According to vdW-DF2, O replacing F (O(F)) in griceite (LiF) (1 in 27) has an energy of substitution of 4.47 eV.
At the DFT (PBE) level, Zn replacing Cu (Zn(Cu)) in cubic copper silver chloride (CuAg₃Cl₄) [P4̄3m] (1 in 4) shows an energy of substitution of -0.16 eV.
At the DFT (PBE) level, Ga replacing Sn (Ga(Sn)) (site 1 of 2) in ε-AuSn₂ (1 in 16) (remark: doubtful: it includes the strain energy of another functional's geometry) shows an energy of substitution of 0.05 eV.
According to revPBE+D3(BJ), Bi replacing Cd (Bi(Cd)) in tetragonal Cu₂CdSiSe₄ [I4̄] (1 in 4) (remark: doubtful: it includes the strain energy of another functional's geometry) has an energy of substitution of 2.28 eV.
According to r²SCAN+D3(BJ), N replacing O (N(O)) (site 4 of 5) in monoclinic La₂Si₂O₇ [P2₁/m] (1 in 28) (remark: doubtful: it includes the strain energy of another functional's geometry) has an energy of substitution of 5.54 eV.
According to vdW-DF, Fe replacing Mn (Fe(Mn)) in tetragonal strontium manganese cobalt arsenide (SrMnCoAs₂) [I4̄m2] (1 in 5) (remark: doubtful: it includes the strain energy of another functional's geometry) has an energy of substitution of -0.03 eV.
According to DFT (r2SCAN), In substituting for Al in Au4Al [R-3m] (1 in 7) has an energy of substitution of 0.91 eV.
According to DFT (PBEsol), Sb substituting for Pb (4-fold site) in Pb3ZrTi2O9 [Pm] (1 in 6) has an energy of substitution of 1.19 eV.